DFT results

| crystal | symmetry | functional | V/N [Å^3/atom] |
|---|---|---|---|
| monoclinic Pd₄Pt₂CoAl₂ | Cm | DFT (r2SCAN) | 14.3 |
| GaAl3Sb2As2 | Amm2 | AM05 | 26.2 |
| tetragonal Zn₄Cd₂SnO₈ | I4/mmm | DFT (r2SCAN) | 12.0 |
| orthorhombic BaAgCuSe₂ | Cmme | DFT (PBEsol) | 23.2 |
| CuAgZnZrSe4 | C2 | AM05 | 24.0 |
| Ca4PoTe3 | Pm-3m | DFT (r2SCAN) | 33.2 |
| Fe3Co8Pd2 | C2/m | DFT (PBEsol) | 11.3 |
| Li4Ta7Nb5O32 | P1 | r2SCAN+rVV10 | 11.3 |